Within HSE06-D3//r²SCAN+rVV10, PH3 on β-Si3N4(0001) with 6.0 H atoms bonded to surface Si and 6.0 NH groups per nm² (molecular adsorption, coverage 0.67 nm⁻²) (remark: not checked against measurements) is found to have a binding energy to the surface (negative if bound) of -0.36 eV.
Within rev-vdW-DF2, the cyclo-CH2CH2CH2CH2CH2 adsorption structure on RuAl(110) with Al/Ru surface termination (remark: this method missed its lab check) is found to have a ΔE_ads (negative for stable adsorption) of -0.73 eV and an E_form using CH4 gas and H2 gas as references of 2.73 eV.
a near-interface H interstitial at SiO2 on GaN(1-100) (5.3 Å into GaN from interface 1, charge +1 configuration bonded to 1 N, charge -1 configuration bonded to 3 Ga) was studied in r2SCAN (remark: one site in one model; one charge is only metastable; its depth differs with its charge; the same calculation in HSE06 missed its lab check), where its Fermi level position above the GaN VBM where the stable charge state changes between +1 and 0 equals 2.94 eV.
The reaction GeCl3* + H* → GeCl2* + HCl(g) (elimination from an adsorbed fragment; the group's Cl leaves with the other site's H) at the two atoms of one dimer (Si-GeCl3 and Si-H) on otherwise hydrogen-terminated Si(001)-2×1 surface (calculated in a cell of 2.36 square nanometers) was studied in rev-vdW-DF2//r²SCAN+rVV10 (remark: not checked against measurements; the path's product lies well above the lowest), where its E(separated products) − E(initial state) equals 2.75 eV, its reaction energy excluding product desorption equals 2.42 eV and its volatile by-product desorption energy equals 0.32 eV.
the reaction Al(C2H5)(dmap)* → Al(dmap)* + C2H5* on Al/Cu-terminated η2-CuAl(001) (axes b < c < a) (dmap: 1-dimethylamino-2-propoxide) was studied in harmonic transition-state theory on rev-vdW-DF2 (remark: this method missed its lab check on barriers), where its log10 kf(200 °C) in s⁻¹ equals 4.2, its log10 kf(300 °C) in s⁻¹ equals 5.6, its log10 kf(400 °C) in s⁻¹ equals 6.7 and its log10 of the reverse reaction rate per site in s⁻¹ at unit coverages and 300 °C equals 4.1.
The reaction O-H* + SiF4 → O-SiF3* + HF (first ligand exchange) on hydroxylated α-Al2O3(0001) (15.3 bridging OH nm⁻²) (calculated in a cell of 1.37 square nanometers) was studied in r²SCAN+rVV10, where its equilibrium length of the product's newly created Si-O bond equals 1.58 Å.
A C-for-N substitution neighboring an O-for-N substitution in boron nitride (F-43m) (charge +1, spin 1/2, about C1 symmetry, nucleus: C with 4 B at 1.53 to 1.72 Å, part of the defect and with the most spin) was studied in r²SCAN on HSE06 geometries (remark: in a test radical the isotropic part was over 25% off the all-electron value), where its A_iso(¹³C) equals 33.7 MHz and its anisotropic ¹³C HFC A_aniso (A∥ = A_iso + 2A_aniso) equals 36.7 MHz.
Within HSE06 on r²SCAN geometries, a Zn atom (bonded to 4 O at 1.92 to 2.06 Å) in amorphous phase of In-Ga-Zn-O with 2:1:3 cation stoichiometry (pristine, quenched model 7) (remark: such values missed their lab check; a learned potential made the glass) is found to have a ⁶⁷Zn quadrupolar coupling constant C_Q of 24.6 MHz.